## tetragonal (P42/nmc) ZrO2 with Sm on 12.5% of the cation sites and compensating vacancies on 3.12% of the O sites, stress-free, one quasi-random Zr28Sm4O62 cell
r²SCAN+rVV10 results
remark: the cell is held, and may deform if free
mean Born charge of samarium: 4.10 e
mean Born charge of zirconium: 5.39 e
mean Born charge of oxygen: -2.70 e